Simulation summary

r²SCAN predicts that ScZr4N5 [I4/m] has a H adsorption energy (r2SCAN) of -0.275 eV.
r²SCAN gives a (110)-oriented surface of Ba6Pd2O [C2/c] a H adsorption energy (r2SCAN) of -0.571 eV, a CO adsorption energy (r2SCAN) of -1.63 eV and a r2SCAN adsorption energy of H relative to that of CO of 1.06 eV.
r²SCAN gives a (10-10)-oriented surface of 211 MAX phase Nb2AlC a H adsorption energy (r2SCAN) of -0.69 eV.
r²SCAN predicts that a (001)-oriented surface of TbNi9In2 [P4/mbm] has a H adsorption energy (r2SCAN) of -0.51 eV, an O adsorption energy (r2SCAN) of -0.20 eV and a r2SCAN adsorption energy of H relative to that of O of -0.31 eV.
r²SCAN predicts that a (111)-oriented surface of Ir7In [Fm-3m] has a H adsorption energy (r2SCAN) of -0.58 eV, an O adsorption energy (r2SCAN) of 0.31 eV and a r2SCAN adsorption energy of H relative to that of O of -0.89 eV.
r²SCAN predicts that a (100)-oriented surface of CrCo5 [Amm2] has a H adsorption energy (r2SCAN) of -0.94 eV, a S adsorption energy (r2SCAN) of -2.34 eV and a r2SCAN adsorption energy of H relative to that of S of 1.40 eV.
r²SCAN predicts that a (010)-oriented surface of Cd7In5 [C2/m] has a H adsorption energy (r2SCAN) of 0.47 eV, an O adsorption energy (r2SCAN) of 0.37 eV and a r2SCAN adsorption energy of H relative to that of O of 0.10 eV.
r²SCAN predicts that a (100)-oriented surface of ScHf6N8 [Fm-3m] has a H adsorption energy (r2SCAN) of -0.54 eV, a S adsorption energy (r2SCAN) of -0.93 eV and a r2SCAN adsorption energy of H relative to that of S of 0.39 eV.